Computed values

Within r2SCAN+rVV10, the etch step NF3(g) → 2 F (each on 1 Hf) + NF (on 1 O) (NF3 breaking its N-F bond) on bare amorphous HfO2 (1.19 nm² cell) (remark: one patch of a glass that a learned potential made) is found to have a change in zero-point energy from the adsorbed state to the transition state of -0.04 eV, a difference in zero-point vibrational energy between the transition state and the separated reactants of 0.00 eV, a ZPE correction to E_ads before reaction of 0.04 eV and a difference in zero-point vibrational energy between the product and the separated reactants of 0.01 eV.